the reaction BH3* → BH2* + H* on Ru(10-15) precovered with 2.4 Me-amd per nm², 1.69 nm² cell, Me-amd: N,N'-dimethylacetamidinate; rev-vdW-DF2 (remark: this method missed its lab check on clean surfaces' barriers); barrier height from the adsorbed reactant to the transition state: 0.07 eV; transition-state energy relative to the separately adsorbed products: 0.40 eV
hafnium orthosilicate (space group I41/amd), yttrium substitutional on hafnium (YHf), q = 0, S = 1/2, approximately C1 symmetry; r²SCAN on HSE06 geometries (remark: the defect's images may have set the spin's place); total spin population on the Hf atoms: -0.02 electrons; total spin population on the O atoms: 1.03 electrons; total spin population on the Si atoms: -0.01 electrons; total spin population on the Y atoms: 0.00 electrons
cassiterite (stannic oxide), phosphorus substitutional on oxygen (PO); DD-RSH-CAM (remark: an unsure finite-size correction; the host's gap may be too wide; this method missed its lab check); ε(7+/5+) − Ev: 2.18 eV; Ec − ε(7+/5+): 1.96 eV
Hacac adsorbed on Ni/Si-terminated NiSi(010) (axes b < a < c), Hacac: acetylacetone (enol); rev-vdW-DF2 (remark: this method missed its lab check on binding energies); Gibbs free energy change on adsorption (harmonic) at 200 °C and 10 Pa: -0.73 eV; Gibbs free energy change on adsorption (harmonic) at 300 °C and 10 Pa: -0.41 eV; Gibbs free energy change on adsorption (harmonic) at 400 °C and 10 Pa: -0.09 eV
F⁻-induced Si–N bond scission in Si(OH)3-NHSiH3 (a cluster representing silicon nitride) in water, 4 additional explicit H₂O, etchant at 1 mol L⁻¹, associative reaction path; ωB97M-V/SMD//B3LYP-D4 (remark: this method missed its lab check); electronic energy ΔE of the prereaction complex referenced to the free reactants: -62.4 kJ/mol; ΔE‡_el (separated reactants → TS1, Si-F bond formation): -38.9 kJ/mol; Eel(INT1, adduct) − Eel(separated reactants): -54.4 kJ/mol; electronic energy change from the isolated reactants to transition state 2 (hydrogen transfer): -15.3 kJ/mol; Eel(INT2, adduct) − Eel(separated reactants): -26.3 kJ/mol; electronic energy ΔE of the third TS (transfer of H) measured from the isolated reactants: -20.0 kJ/mol
1.56 at.% Cd-substituted Ge (Fd-3m, impurity density 6.8×10²⁰ cm⁻³), non-SOC calculation, ordered array of neutral impurities, host at its undoped r2SCAN lattice constants, conduction band edge defined at L; LAK on r²SCAN geometries (remark: not checked against measurements); Fermi level position below the valence band maximum of the undoped host at the same hole concentration with a jellium background: 0.483 eV
hydrolytic cleavage of the silicon–oxygen bond of the SiO2 model compound Si(OH)2F-OSi(OH)3 by H2O in an aqueous medium, associative mechanism, in pure water, 6 extra water molecules treated explicitly; PBE0-D3(BJ)/SMD//B3LYP-D4 (remark: this method missed its lab check); overall free-energy barrier ΔG‡ (25 °C, largest climb from the reactants or any earlier minimum): 52.8 kJ/mol; log₁₀(k_TST/s⁻¹) per bond (pure H₂O, 25 °C): 3.5
α-cristobalite SiO2(101) surface with 4.9 single silanol groups per nm², surface O atom (bonded to Si; accepting an H bond from F; 0.1 Å above the adsorbate-free surface's top heavy atom) beside reacted atomic F (turned into HF (with H from the slab, with no bond to the surface)), surface coverage 0.61 nm⁻²; r²SCAN ΔSCF on r²SCAN+rVV10 geometries (remark: its lab check passed, but had no case like this; other products may be lower; less sure, as electrons probably drifted into a level that the hole pulls down; about the mean of a spin-split line); O 1s BE (vs. E_vac of the adsorbate-free surface, one-point calibration to experiment): 539.00 eV; O 1s CLS relative to the substrate component: 1.03 eV; relaxation contribution to the O 1s chemical shift with respect to the substrate peak: -0.87 eV
gas-phase conversion of SiBr4 to SiBr3OC(CH3)(O) via protonolysis by CH3C(O)OH with release of HBr; PBE0-D3(BJ)//ωB97X-D3(BJ) (remark: the same calculation in ωB97M-V missed its lab check on activation energies; part of the path wasn't followed, so the barrier may be higher); enthalpic barrier at 298 K from infinitely separated reactants along the singlet reaction path: 48.2 kJ/mol
Si(100)-2×1 with the dangling bond of every dimer atom saturated by one F, etch step F2(g) → F (on a further Si) + F (on the site's neighbour Ge and the site's own Si), with the surface's Ge-Si (the named bond) parted (the first reaction of F2 near the Si-Ge back bond of (*Ge)(*Si)(*SiF)SiF; Ge in place of one of the site's Si neighbours), simulation box with 1.18 nm² in-plane area; rev-vdW-DF2//r²SCAN+rVV10 (remark: not checked against measurements); reactant adsorption energy (negative if bound): -0.11 eV; E_rxn (product minus isolated reactants): -5.61 eV
initially clean α-Al2O3(1-102) after 1:2 replacement of oxygen by chlorine (0.8 O nm⁻² replaced), reaction O(surface) + 2 HCl(g) → 2 Cl(surface) + H2O(g), periodic surface cell, 1.22 nm² in area; RPA@PBEsol//r²SCAN+rVV10 (remark: not checked against measurements); ΔEr averaged over coverage from 0 to this value: -0.91 eV
glassy WO3, reaction W-O + HBr → W-Br + H-O of one molecule with one W-O bond, one scissile bond of 2.02 Å selected for a low-lying transition state, with 5 O around the target W and 2 W around the leaving O, whose other bond is at 145° to it; r²SCAN+rVV10 (remark: this method missed its lab check on reaction energies; a learned potential made the glass; other bonds change too; its cells are open ones, with large voids; the search is unsure in glasses with a metal; the molecule splits at another bond first; the attacked bond doesn't fully break); ΔGr (T = 25 °C, pi = 1 bar for every gas): -0.26 eV; ΔGr (T = 400 °C, pi = 1 bar for every gas): 0.32 eV; ΔGr (T = 900 °C, pi = 1 bar for every gas): 1.06 eV
zinc-blende ZnSe (space group F-43m), In on Zn's site, charge +1; DFT-r2SCAN; off-center displacement of In: 0.00 Å
MoO2F2 adsorbed on Mo(110) precovered with 23.2 B per nm², 1.12 nm² cell; optB88-vdW//rev-vdW-DF2 (remark: the same calculation in rev-vdW-DF2 missed its lab check on clean surfaces); ΔE_ads (negative for stable adsorption): -1.90 eV
near-interfacial oxygen vacancy in the Si2N2O/Si(001) system, depth 4.0 Å from interface 1 into amorphous Si2N2O, site bonded to 2 Si, EF at VBM(Si), relative to gas-phase O2 molecules; DFT-r2SCAN (remark: one site in one model; not checked against measurements); defect formation energy in charge state +2: 7.20 eV; defect formation energy in charge state +1: 7.13 eV; defect formation energy in charge state 0: 5.69 eV
amorphous InGaZnO4 with 6.9 OH per nm², Si atom (in a molecule with no bond to the surface; bonded to 3 H and N) of intact adsorbed SiH3(NiPr2), coverage 0.86 per nm²; r²SCAN ΔSCF on r²SCAN+rVV10 geometries (remark: not checked against measurements; one small patch, and a learned potential made the glass; the surface is metastable, as it has a lower form); Si 2p3/2 core-electron binding energy shift (ΔCEBE) relative to Si attached to 3 H and N in an isolated SiH3(NiPr2) molecule: -0.71 eV; initial-state Si 2p3/2 CLS vs. Si bonded to 3 H and N in gas-phase SiH3(NiPr2): 0.31 eV; final-state (screening) contribution to the Si 2p3/2 core-level shift relative to Si bonded to 3 H and N in gaseous SiH3(NiPr2): -1.02 eV
an N vacancy near the interface of SiO2 on GaN(1-100), 1.7 Å into the GaN from interface 1, at a site bonded to 4 Ga; HISS (remark: one site in one model; the defect moves or rebonds away from this site; includes a wider rearrangement of the stack; its rebonding leaves an atom further out short of a bond; the same calculation in HSE06 missed its lab check); defect transition level (+3/+2) above EV of GaN: 0.40 eV
gas-phase conversion of Ga(CH3)3 to Ga(CH3)2Br via protonolysis by HBr with release of CH4; ωB97X-D3(BJ); ΔS of reaction at 1 bar and 298 K: -7.8 J/(mol K); ΣZPE(products) − ΣZPE(reactants): 12.2 kJ/mol
HZO (space group Pc), silver substitutional on hafnium (AgHf), polar orthorhombic phase, Hf and Zr in alternate (001) planes, charge 0, spin 1/2, about C1 symmetry, nucleus: O with 2 Zr at 2.09 to 2.10 Å, 1 O at 2.20 Å, 1 Ag at 2.53 Å and 1 Hf at 2.69 Å, with the most spin; PBEsol on HSE06 geometries; ¹⁷O isotropic hyperfine coupling constant: -23.6 MHz; ¹⁷O anisotropic hfi parameter (A∥ − a)/2: -72.4 MHz; quadrupolar coupling constant χ of oxygen-17: -7.59 MHz; spin density integrated over the atom's Voronoi cell: 0.459 electrons
tungsten disilicide (space group I4/mmm), rhodium substitutional on tungsten (RhW); DFT-r2SCAN; Bader charge on Rh: -0.73 e; local magnetic moment on Rh: 0 μ_B; Ω_rel: -0.3 Å3; nearest Rh–Si separation: 2.62 Å; nearest Rh–W separation: 3.22 Å
adlayer of NO on aluminum-terminated ZrAl3(110) with the D0₂₃ structure, slab area 1.47 × 10⁻¹⁴ cm² per cell; r²SCAN+rVV10//rev-vdW-DF2 (remark: not checked against measurements; the surface itself rearranges; at best metastable in rev-vdW-DF2; may be too high, as it was run without spin); average binding energy per adsorbate at 4.1 per nm², with negative meaning bound: -3.01 eV; average binding energy per adsorbate at 5.4 per nm², with negative meaning bound: -2.91 eV
fluorine-doped 2H-WS2 (P63/mmc) at a doping level of 7.7×10²⁰ atoms/cm³ (2.08% S-site substitution), bulk layered crystal, periodic array of neutral dopants, at the undoped r2SCAN+rVV10 lattice, site symmetry m; r²SCAN+rVV10 (remark: not checked against measurements; another form is close in energy, and other methods may prefer it); interatomic distance from F averaged over its first nearest neighbors (1NN): 2.343 Å; smallest interatomic separation between F and its nearest neighbors (NN): 2.162 Å; largest first-shell F–neighbor separation: 2.706 Å; off-centre displacement of fluorine: 0.38 Å; magnetic moment per dopant atom: 1 μ_B; average first-shell distance around the replaced atom in the undoped lattice: 2.409 Å
bare Rh(111), Ru atom (bonded to 6 C, and to 4 Rh of the surface) of intact adsorbed RuCp2, coverage 1.01 per nm²; PBEsol ΔSCF on r²SCAN+rVV10 geometries (remark: not checked against measurements; partly dissociated, with a bond stretched by over 18%; at best metastable, as a reacted form is lower; less sure for a transition metal in a compound); core-level Ru 3d5/2 binding-energy shift (relative to Ru bonded to 10 C in gaseous RuCp2, after adding the adsorbate-free surface's work function): -0.68 eV
hexagonal gallium(III) nitride, calcium–boron defect pair (CaGa–BGa), charge 0, spin 1/2, about Cs symmetry, nucleus: N with 4 Ga at 1.94 to 1.95 Å, 2.99 Å from the atom with the most spin, mean of 2 alike; DFT-HSE06; isotropic ¹⁴N hfcc: 4.42 MHz; nitrogen-14 anisotropic hyperfine parameter (A∥ − a)/2: 2.62 MHz; spin density integrated over the atom's Voronoi cell: 0.046 electrons; PAW-sphere s spin population of the atom: 0.002 electrons; atomic p spin population ρp (PAW sphere): 0.034 electrons
Ba-doped polar orthorhombic Hf0.5Zr0.5O2 (Pca2₁) with Ba on 3.12% of cation sites and charge-compensating vacancies on 1.56% of O sites, -1% biaxially strained (001) film, disorder represented by a single Zr16Hf15BaO63 SQS, concerted polarization flip, polar and spacer layers exchanging roles; DFT (LDA) (remark: not checked against measurements); energy barrier for polarization reversal: 67.9 meV per formula unit; energy offset of the reversed-polarization state from the starting state, without dopant migration: 34.0 meV per formula unit; Ps along c (ΔP/2): 54.4 μC cm⁻²
amorphous indium gallium zinc oxide with an atomic ratio of In:Ga:Zn = 1:1:4, O atom (bonded to 2 In and 2 Zn; 3.87 Å from the defect) at interstitial H (charge -1; as H on metal; nearest metals In at 1.8 Å, In at 2.1 Å, Zn at 2.2 Å, Zn at 2.4 Å and Zn at 3.2 Å); LAK on r²SCAN geometries (remark: such values missed their lab check; a learned potential made the glass; usually not the lowest form at this charge); ¹⁷O NMR quadrupolar coupling parameter C_Q: 2.60 MHz
the (44-81) twin boundary in WC-type TaN; LDA + Landauer transport (remark: the same calculation in r2SCAN missed its lab check on pure metals' clean boundaries; a lower structure may exist; sensitive to the cell, as the crystal has few channels); resistance–area product (RA): 61.2 fΩ m²; mean electron reflection probability: 74.1 %; conductance per area from the Landauer formula: 0.01210 ×10¹⁵ S/m²
zirconium monocarbide (space group Fm-3m), B bound to the Zr vacancy, B in 4-fold C coordination, displaced host C, vacancy-formation cost included, B referenced to its α-rhombohedral phase, removed Zr to elemental Zr; r²SCAN+rVV10 on rescaled r²SCAN geometries (remark: not checked against measurements); E_sol (no ZPE): 6.70 eV
InS monolayer with the GaSe structure on polar monolayer Ga2Se3 with the α-In2Se3 structure, 1×1 InS cells on 1×1 polar-layer cells, polar layer strained, dipole toward the GaSe-type overlayer on its fourfold side; r²SCAN+rVV10 (remark: not checked against measurements); valence band edge relative to the vacuum level above the top surface (at 0.33 of the distance from Γ to M): -5.339 eV; proportion of the valence-band-edge state localised in layer 1 from the bottom: 100 %; proportion of the valence-band-edge state localised in layer 2 from the bottom: 0.00 %; E_CBM(Γ) − E_vac (top side): -4.434 eV; projected weight of the lowest-energy conduction band state on layer 1 from the bottom: 27 %; projected weight of the lowest-energy conduction band state on layer 2 from the bottom: 73 %
otherwise bare Ge(001)-(2×1), reaction SiH3* → SiH2* + H* (decomposition of an adsorbed fragment; the group's H moves to a surface Ge atom that is three or more bonds from its site, and its Si atom bonds to a surface Ge atom that is two bonds from its site) at the two atoms of one dimer (Ge-SiH3 and Sn-H), slab model with a 2.56 nm² lateral cell; transition-state theory on RPBE//r²SCAN+rVV10 (remark: r2SCAN+rVV10 missed its lab check on barriers; a bare dimer is flat rather than buckled in some state; a spin crossing wasn't calculated; a structure isn't fully relaxed); common logarithm of the reaction rate constant over the barrier (s⁻¹) at T = 300 °C: 0.7; common logarithm of the reaction rate constant over the barrier (s⁻¹) at T = 400 °C: 2.5; common logarithm of the reaction rate constant over the barrier (s⁻¹) at T = 500 °C: 3.8
abstraction IrCl(CO)3(g) + SiCl3(g) → Ir(CO)3(g) + SiCl4(g); r²SCAN-D4//ωB97X-D3(BJ) (remark: the same calculation in ωB97M-V missed its lab check on activation energies; strong spin-orbit coupling is left out); activation enthalpy at 298 K relative to the separated reactants on the doublet surface: -56.6 kJ/mol
a-Si2N2O with coverages of 1.7 nm⁻² for NH2, 3.4 nm⁻² for OH and 3.4 nm⁻² for NH, etch step (*NH)(*O)SiF2 + HF(g) → (*NH)SiF3 + *OH (HF breaking the Si-O back bond; once the site has reacted with 1 HF), at the Si whose 1.62 Å bond ruptures, initially bound to F at 1.58 and 1.60 Å, O at 1.62 Å and N at 1.68 Å, lateral cell area 1.18 nm²; HSE06-D3(BJ)//r²SCAN+rVV10 (remark: not checked against measurements; one patch of a glass that a learned potential made; one site of one small amorphous model; the surface is metastable, as it has a lower form); reactant adsorption energy (negative if bound): -0.96 eV; relative energy of the product at the best site found (separated reactants as zero): -0.67 eV